Task: estimate the DFT-r2SCAN result for Mg1 N1 Sb1 Th1 in P63mc.
Answer: shear modulus μ 46 GPa and elastic modulus (E) 119 GPa

Q: What does r²SCAN+rVV10 give for In3 Mg1 Te4 in Pm-3m?
A: The shear modulus μ is 22 GPa and the elastic modulus (E) is 57 GPa.

Task: estimate the DFT-r2SCAN result for Hf4 K1 N9 Ta2 in C2/m.
Answer: shear modulus μ 41 GPa and elastic modulus (E) 104 GPa

Task: estimate the DFT-r2SCAN result for B1 Ge1 La1 O5 in P31.
Answer: shear modulus μ 65 GPa and elastic modulus (E) 169 GPa

Q: What does DFT-r2SCAN give for Ge1 Sr1 Y1 in I4/mmm?
A: The shear modulus μ is 33 GPa and the elastic modulus (E) is 79 GPa.

Task: estimate the r²SCAN+rVV10 result for Mg2HgTe3 in Cc.
Answer: shear modulus μ 13 GPa and elastic modulus (E) 35 GPa

Task: estimate the DFT-r2SCAN result for Bf-TiB.
Answer: shear modulus μ 203 GPa and elastic modulus (E) 463 GPa
As measured, TiB (Pnma) has a Young's modulus of 467 GPa.

Q: What does r²SCAN+rVV10 give for S1 Te1 Zn2 in I-42d?
A: The shear modulus μ is 30 GPa and the elastic modulus (E) is 78 GPa.